Simulation summary

[RPBE//rev-vdW-DF2] SiH3SiH2 adsorbed on Mo(110) with a precoverage of 1.7 (CH3)3CN nm⁻², 1.75 nm² cell (remark: the same calculation in rev-vdW-DF2 missed its lab check on clean surfaces; the clean surface's cell may differ in width): change in adsorption energy relative to the clean surface (positive = weaker binding) = 0.01 eV
[optB88-vdW//rev-vdW-DF2] Ru(chd) adsorbed on Ru(0001) precovered with 1.9 C6H6 per nm², 1.59 nm² cell, chd: 1,3-cyclohexadiene (remark: the same calculation in rev-vdW-DF2 missed its lab check on clean surfaces; the clean surface's cell may differ in width): change in adsorption energy relative to the clean surface (positive = weaker binding) = 0.39 eV